First-principles data

r2SCAN on HSE06 geometries run on C (space group Fd-3m), Mg on C's site next to N on C's site, charge +1, spin 1, about C3v symmetry, nucleus: C with 4 C at 1.52 to 1.55 Å, 2.32 Å from the atom with the most spin, mean of 6 alike (remark: in a test radical the isotropic part was over 25% off the all-electron value) finished: carbon-13 contact hyperfine coupling = 13.0 MHz, axial component b of the carbon-13 hyperfine tensor (A∥ = a + 2b) = 2.64 MHz
PBEsol on HSE06 geometries run on 4H-SiC (space group P63mc), B on C's site next to Mg on Si's site, 4H polytype, charge 0, spin 1/2, on the hexagonal site of Si and the quasi-cubic site of C, about C1 symmetry, nucleus: C with 4 Si at 1.88 to 1.89 Å, 2.9 Å from the atom with the most spin (remark: this charge is never the stable one) finished: carbon-13 contact hyperfine coupling = 7.12 MHz, axial component b of the carbon-13 hyperfine tensor (A∥ = a + 2b) = 5.48 MHz, net spin within the atom's Voronoi cell = 0.050 electrons